DFT results

At the r²SCAN+rVV10 level, a (001) slab of sodium aluminium hydride (NaAlH4) (I41/a, No. 88) shows a CBM depth below vacuum (semi-local functional) of 1.62 eV and an E_vac − E_VBM (semilocal DFT) of 6.74 eV.
According to r²SCAN+rVV10, a (110) slab of sodium cobalt phosphate (NaCoPO4) (Pnma, No. 62) (remark: about 0.3 eV less on a face of like energy) has a CBM depth below vacuum (semi-local functional) of 4.36 eV and an E_vac − E_VBM (semilocal DFT) of 6.18 eV.
At the r²SCAN+rVV10 level, the (211) surface of Y2Mn2O7 (Fd-3m) (remark: a learned potential puts a cut that couldn't be used 0.44 J/m² lower) shows a CBM depth below vacuum (semi-local functional) of 4.07 eV and an E_vac − E_VBM (semilocal DFT) of 5.90 eV.
According to r²SCAN+U+rVV10, the (10-11) surface of SrMn2F6 (P-31m) has a CBM depth below vacuum (semi-local functional) of 2.51 eV and an E_vac − E_VBM (semilocal DFT) of 5.85 eV.
At the r²SCAN+rVV10 level, a (100) slab of disodium tellurite (Na2TeO3) (P21/c, No. 14) (remark: about 0.5 eV more on a face of like energy) shows a CBM depth below vacuum (semi-local functional) of 1.20 eV and an E_vac − E_VBM (semilocal DFT) of 4.79 eV.
According to r²SCAN+rVV10, the (100) surface of BaSrCaMoO6 (F-43m) (remark: from the mean of two faces 0.3 eV apart; about 0.6 eV more on a face of like energy; the crystal distorts in a learned potential) has a CBM depth below vacuum (semi-local functional) of 2.77 eV and an E_vac − E_VBM (semilocal DFT) of 5.24 eV.
At the r²SCAN+rVV10 level, a (10-14) slab of potassium lanthanum telluride (KLaTe2) (R-3m, No. 166) shows a CBM depth below vacuum (semi-local functional) of 3.07 eV and an E_vac − E_VBM (semilocal DFT) of 4.87 eV.
According to r²SCAN+rVV10, a (010) slab of CsGaS2-mC16 (C2/c, No. 15) has a CBM depth below vacuum (semi-local functional) of 1.26 eV and an E_vac − E_VBM (semilocal DFT) of 5.01 eV.
According to r²SCAN+rVV10, a (001) slab of yttrium oxytelluride (Y2O2Te) (I4/mmm, No. 139) has a CBM depth below vacuum (semi-local functional) of 4.77 eV and an E_vac − E_VBM (semilocal DFT) of 6.20 eV.
At the r²SCAN+rVV10 level, a (110) slab of Ga2GeS (I-42d, No. 122) shows a CBM depth below vacuum (semi-local functional) of 3.97 eV and an E_vac − E_VBM (semilocal DFT) of 5.22 eV.
At the r²SCAN+rVV10 level, a (11-24) slab of quartz-type boron phosphate shows a CBM depth below vacuum (semi-local functional) of 2.59 eV and an E_vac − E_VBM (semilocal DFT) of 10.66 eV.
According to r²SCAN+rVV10, the (010) surface of CsDyHgTe3 (Cmcm) (remark: 4f levels left out) has a CBM depth below vacuum (semi-local functional) of 1.54 eV and an E_vac − E_VBM (semilocal DFT) of 2.82 eV.
According to r²SCAN+rVV10, a (100) slab of manganese gallate (MnGa2O4) (Fd-3m, No. 227) has a CBM depth below vacuum (semi-local functional) of 3.20 eV and an E_vac − E_VBM (semilocal DFT) of 4.94 eV.
At the r²SCAN+rVV10 level, a (110) slab of chalcopyrite copper gallium telluride shows a CBM depth below vacuum (semi-local functional) of 3.78 eV and an E_vac − E_VBM (semilocal DFT) of 4.74 eV.
At the r²SCAN level, a (100) slab of BeCdGe2As4 (I-4, No. 82) shows a CBM depth below vacuum (semi-local functional) of 4.28 eV and an E_vac − E_VBM (semilocal DFT) of 4.92 eV.
According to r²SCAN, the (110) surface of BaSi6N8 (Imm2) has a CBM depth below vacuum (semi-local functional) of 0.36 eV and an E_vac − E_VBM (semilocal DFT) of 4.13 eV.
At the r²SCAN level, a (100) slab of tetragonal zircon bismuth orthovanadate shows a CBM depth below vacuum (semi-local functional) of 4.69 eV and an E_vac − E_VBM (semilocal DFT) of 7.67 eV.
According to r²SCAN+rVV10, a (11-20) slab of bismuth tungsten oxide (Bi6WO12) (R-3, No. 148) has a CBM depth below vacuum (semi-local functional) of 2.11 eV and an E_vac − E_VBM (semilocal DFT) of 4.73 eV.
At the r²SCAN+rVV10 level, a (010) slab of rubidium copper vanadium sulfide (RbCu2VS4) (Ama2, No. 40) shows a CBM depth below vacuum (semi-local functional) of 3.09 eV and an E_vac − E_VBM (semilocal DFT) of 4.35 eV.
At the r²SCAN+rVV10 level, a (110) slab of chalcopyrite copper indium telluride shows a CBM depth below vacuum (semi-local functional) of 4.31 eV and an E_vac − E_VBM (semilocal DFT) of 4.78 eV.
At the r²SCAN+rVV10 level, the (001) surface of Ru2SeS3 (P21) shows a CBM depth below vacuum (semi-local functional) of 4.70 eV and an E_vac − E_VBM (semilocal DFT) of 5.37 eV.
At the r²SCAN+rVV10 level, the (110) surface of KNaTiO3 (C2/c) shows a CBM depth below vacuum (semi-local functional) of 0.01 eV and an E_vac − E_VBM (semilocal DFT) of 4.18 eV.
At the r²SCAN+rVV10 level, the (110) surface of ZnBeO2 (I-42d) shows a CBM depth below vacuum (semi-local functional) of 3.31 eV and an E_vac − E_VBM (semilocal DFT) of 6.66 eV.
According to r²SCAN, a (100) slab of aluminum vanadium molybdenum oxide (AlVMoO7) (Pnma, No. 62) has a CBM depth below vacuum (semi-local functional) of 6.38 eV and an E_vac − E_VBM (semilocal DFT) of 8.99 eV.
According to r²SCAN, a (11-20) slab of willemite-type zinc germanate (remark: about 0.8 eV less on a face of like energy) has a CBM depth below vacuum (semi-local functional) of 5.43 eV and an E_vac − E_VBM (semilocal DFT) of 8.15 eV.
According to r²SCAN+rVV10, a (110) slab of B3 magnesium telluride has a CBM depth below vacuum (semi-local functional) of 3.02 eV and an E_vac − E_VBM (semilocal DFT) of 6.12 eV.
At the r²SCAN+rVV10 level, a (011) slab of monoclinic ferric arsenate (remark: about 0.6 eV less on a face of like energy) shows a CBM depth below vacuum (semi-local functional) of 6.24 eV and an E_vac − E_VBM (semilocal DFT) of 8.42 eV.
According to r²SCAN+rVV10, the (100) surface of CoP2 (P21/c) has a CBM depth below vacuum (semi-local functional) of 4.67 eV and an E_vac − E_VBM (semilocal DFT) of 5.24 eV.
At the r²SCAN+rVV10 level, a (100) slab of CaBiO2Cl (P21/m, No. 11) shows a CBM depth below vacuum (semi-local functional) of 2.73 eV and an E_vac − E_VBM (semilocal DFT) of 6.64 eV.
According to r²SCAN+rVV10, a (110) slab of GaBF4 (I-42m, No. 121) has a CBM depth below vacuum (semi-local functional) of 2.76 eV and an E_vac − E_VBM (semilocal DFT) of 7.87 eV.
At the r²SCAN+U+rVV10 level, a (011) slab of nickel sulphate (NiSO4) (Cmcm, No. 63) shows a CBM depth below vacuum (semi-local functional) of 4.52 eV and an E_vac − E_VBM (semilocal DFT) of 8.30 eV.
According to r²SCAN+rVV10, a (110) slab of Rb3PSe4 (I-43m, No. 217) has a CBM depth below vacuum (semi-local functional) of 1.44 eV and an E_vac − E_VBM (semilocal DFT) of 3.48 eV.